Simulation summary

ωB97M-V/C-PCM//B3LYP-D4 gives the wet-etch step in which aqueous F⁻ breaks the Si-Br bond of Si(SiH$_{3}$)$_{3}$-Br (a model cluster for silicon previously etched with a halogen) (1 M etchant, 4 more waters treated explicitly, associative channel) (remark: this method missed its lab check) a Gibbs free energy of the intermediate (adduct) relative to the separated reactants at 25 °C of -51.1 kJ mol⁻¹ and a Gibbs free energy of the product complex relative to the separated reactants at 25 °C of -53.0 kJ mol⁻¹.